Q: What does r2SCAN+D3(BJ) give for the (010) face of copper germanate (No. 14) (6.8 Å thin film)?
A: The net spin moment is 0.20 μ_B/atom.